DFT results

Calculations on CuPtO2 (Pmna) with r2SCAN and HSE06 yield an ε∞ of 6.55, a lattice contribution to the permittivity ε_latt of 3.35, an index of refraction (n) of 2.56, an optical birefringence of 0.176, a normal-incidence reflectivity from ε∞ of 0.192 and an electronic polarizability of 7.30 Å³ per formula unit.

Calculations on rhombohedral DyO2Rb (R-3m, no. 166) with r²SCAN (remark: without LO-TO splitting) yield a top zone-centre optical mode of 482 1/cm.

Calculations on Ag2CdSiS4 (I-42m) with r²SCAN yield a first moment of the normalized silver partial phonon density of states of 67 1/cm, a first moment of the normalized cadmium partial phonon density of states of 92 1/cm, a first moment of the normalized silicon partial phonon density of states of 378 1/cm and a first moment of the normalized sulfur partial phonon density of states of 260 1/cm.

With r2SCAN with spin–orbit coupling, we obtain for orthorhombic CdHg2S2Se (Cmc21, no. 36) (remark: The undoped crystal's own electrons and holes change the coefficient by 10 μV/K or more up to 10¹⁹ per cm³ at 600 K and up to 10²⁰ at 900 K, and the second set's often at heavier doping and lower temperature too. Those values, of which some even have their sign reversed, hang on the gap, and on giving electrons and holes the same relaxation time. r2SCAN usually makes a gap too narrow. HSE06 gives these bands a gap of 0.79 eV) a Sc (undoped, 300 K) of -412 μV/K, a Sc (undoped, 600 K) of -202 μV/K and a Sc (undoped, 900 K) of -143 μV/K.

With r²SCAN, we obtain for SrAl2SiO3N2 (P212121) (at 600 K) a frequency ω at which the normalized cumulative κL of 100 nm grains reaches 50% of 146 1/cm and a frequency ω at which the normalized cumulative κL of 100 nm grains reaches 90% of 584 1/cm.

Calculations on La4Zr3O12 (P1) with r²SCAN yield an ε∞ of 4.44, a lattice contribution to the permittivity ε_latt of 21.2, an index of refraction (n) of 2.11, an optical birefringence of 0.045, a normal-incidence reflectivity from ε∞ of 0.127 and an electronic polarizability of 35.6 Å³ per formula unit.

With r²SCAN, we obtain for monoclinic O6SeSr3 (P21/c, no. 14) (evaluated at temperature T = 300 K) a heat-carrier mean free path (median) of 7.9 nm, a thermal-conductivity-weighted median phonon group velocity of 2.7 km/s and a median phonon lifetime (heat-carrying modes) of 2.6 ps.

Calculations on hole transport in orthorhombic AgBaSSe2Y (Cmcm, no. 63) with HSE06 with spin–orbit coupling yield a highest power factor normalised by the relaxation time at 300 K of 5.2 ×10¹⁰ W/(m K² s), a highest power factor normalised by the relaxation time at 600 K of 15 ×10¹⁰ W/(m K² s) and a highest power factor normalised by the relaxation time at 900 K of 29 ×10¹⁰ W/(m K² s).